Computed values

| Compound | Symmetry | Theory | Remark | Energy of mixing from CsPbBr3 and CsPbCl3 in the Pm-3m structure [meV/atom] |
|---|---|---|---|---|
| Br2 Cl1 Cs1 Pb1 | #123 | PBE | doubtful: the cell and its end members may not have kept one structure | 1.196 |